DFT results

initially bare Cu(111), then modified (added H: 1.5 per nm²), recoil ejection of Cu from the surface, kick along the outward normal to the Cu atom, which has 9 Cu-Cu and 1 Cu-H bonds to the surface and lies 0.96 Å below the highest atom, 0.66 nm² cell at 0 K, one trajectory after a recoil of 4.851 eV, the departing fragment being the kicked atoms with any ligands that hung on them, less any that have broken away by r2SCAN molecular dynamics => magnetic moment within the departing fragment's atomic spheres (at 13.99 fs) 0.00 μB, magnetic moment within the departing fragment's atomic spheres (at 27.19 fs) 0.00 μB, magnetic moment within the departing fragment's atomic spheres (at 42.59 fs) 0.00 μB, magnetic moment within the departing fragment's atomic spheres (at 60.19 fs) 0.00 μB, magnetic moment within the departing fragment's atomic spheres (at 82.19 fs) 0.00 μB, magnetic moment within the departing fragment's atomic spheres (at 108.59 fs) 0.00 μB
F/Al(111) at a coverage of 21.8 atoms/nm², recoil ejection of AlF from the surface, 12.74 eV outward recoil normal to the surface applied to all of AlF including shared ligands, one trajectory, 3 Al-Al, 5 Al-F, 1 F-Al bonds to the surface, Al 1.01 Å below the highest atom, A = 0.83 nm², T = 0 K, fragment tracked as kicked atoms plus retained ligands, lost pieces excluded by r2SCAN molecular dynamics => magnetic moment within the departing fragment's atomic spheres (at 85.7 fs) 0.00 μB, magnetic moment within the departing fragment's atomic spheres (at 111.96 fs) 0.00 μB, magnetic moment within the departing fragment's atomic spheres (at 137.9 fs) 0.00 μB, magnetic moment within the departing fragment's atomic spheres (at 163.4 fs) 0.00 μB, magnetic moment within the departing fragment's atomic spheres (at 187.22 fs) 0.00 μB
α-quartz SiO2(10-10) with 7.6 vicinal silanols per nm², recoil ejection of Si(OH) from the surface, kick along the outward normal to the group Si(OH) as a whole, which has 3 Si-O bonds to the surface and whose Si lies 1.35 Å below the highest atom, 1.31 nm² cell at 0 K, one trajectory after a recoil of 26.13 eV, the departing fragment being the kicked atoms with any ligands that hung on them, less any that have broken away by r2SCAN molecular dynamics => magnetic moment within the departing fragment's atomic spheres (at 5.13 fs) 0.00 μB, magnetic moment within the departing fragment's atomic spheres (at 10.42 fs) 0.00 μB, magnetic moment within the departing fragment's atomic spheres (at 17.06 fs) 0.23 μB, magnetic moment within the departing fragment's atomic spheres (at 23.34 fs) 0.33 μB, magnetic moment within the departing fragment's atomic spheres (at 32.02 fs) 0.36 μB, magnetic moment within the departing fragment's atomic spheres (at 42.38 fs) 0.38 μB
rearranged form of bare monoclinic HfO2(001), then modified (O replaced by 2 Cl: 0.9 per nm²), recoil ejection of HfCl from the surface, kick along the outward normal to the group HfCl as a whole, which has 4 Hf-O bonds to the surface and whose Hf lies 1.77 Å below the highest atom, 1.06 nm² cell at 0 K, one trajectory after a recoil of 20.65 eV, the departing fragment being the kicked atoms with any ligands that hung on them, less any that have broken away by r2SCAN molecular dynamics (remark: may be off, as the trajectory didn't conserve energy well) => magnetic moment within the departing fragment's atomic spheres (at 117.64 fs) 0.00 μB, magnetic moment within the departing fragment's atomic spheres (at 144.55 fs) 0.00 μB, magnetic moment within the departing fragment's atomic spheres (at 177.55 fs) 0.00 μB, magnetic moment within the departing fragment's atomic spheres (at 222.55 fs) 0.02 μB, magnetic moment within the departing fragment's atomic spheres (at 273.54 fs) 0.09 μB
rearranged form of amorphous InGaZnO4 with OH, then modified (added HF: 5.2 per nm²), recoil ejection of ZnF from the surface, kick along the outward normal to the group ZnF as a whole with ligands that it shared with its neighbours, which has 3 Zn-O, 1 Zn-F and 1 F-Zn bonds to the surface and whose Zn lies 3.80 Å below the highest atom, 1.16 nm² cell at 0 K, one trajectory after a recoil of 10.98 eV, the departing fragment being the kicked atoms with any ligands that hung on them, less any that have broken away by r2SCAN molecular dynamics (remark: may be off, as the trajectory didn't conserve energy well; a learned potential made the glass) => magnetic moment within the departing fragment's atomic spheres (at 10.3 fs) 0.00 μB, magnetic moment within the departing fragment's atomic spheres (at 22.3 fs) 0.00 μB, magnetic moment within the departing fragment's atomic spheres (at 34.3 fs) 0.00 μB, magnetic moment within the departing fragment's atomic spheres (at 48.05 fs) 0.00 μB, magnetic moment within the departing fragment's atomic spheres (at 64.29 fs) 0.00 μB, magnetic moment within the departing fragment's atomic spheres (at 80.79 fs) 0.00 μB
rearranged form of bare β-Ga2O3(010), then modified (O replaced by 2 Cl: 0.7 per nm²), recoil ejection of GaCl from the surface, kick along the outward normal to the group GaCl as a whole with ligands that it shared with its neighbours, which has 3 Ga-O and 1 Cl-Ga bonds to the surface and whose Ga lies 0.93 Å below the highest atom, 1.37 nm² cell at 0 K, one trajectory after a recoil of 10.31 eV, the departing fragment being the kicked atoms with any ligands that hung on them, less any that have broken away by r2SCAN molecular dynamics => magnetic moment within the departing fragment's atomic spheres (at 148.15 fs) 0.00 μB, magnetic moment within the departing fragment's atomic spheres (at 193.15 fs) 0.00 μB
fluorinated α-Al2O3(0001), with 15.3 bridging F per nm², then modified (O replaced by 2 F: 0.7 per nm²), recoil ejection of AlF from the surface, kick along the outward normal to the group AlF as a whole with ligands that it shared with its neighbours, which has 2 Al-O, 3 Al-F and 1 F-Al bonds to the surface and whose Al lies 3.50 Å below the highest atom, 1.37 nm² cell at 0 K, one trajectory after a recoil of 13.75 eV, the departing fragment being the kicked atoms with any ligands that hung on them, less any that have broken away by r2SCAN molecular dynamics (remark: may be off, as the trajectory didn't conserve energy well) => magnetic moment within the departing fragment's atomic spheres (at 7.26 fs) 0.00 μB, magnetic moment within the departing fragment's atomic spheres (at 15.51 fs) 0.00 μB, magnetic moment within the departing fragment's atomic spheres (at 25.51 fs) 0.00 μB, magnetic moment within the departing fragment's atomic spheres (at 38.58 fs) 0.00 μB, magnetic moment within the departing fragment's atomic spheres (at 52.34 fs) 0.00 μB, magnetic moment within the departing fragment's atomic spheres (at 67.35 fs) 0.00 μB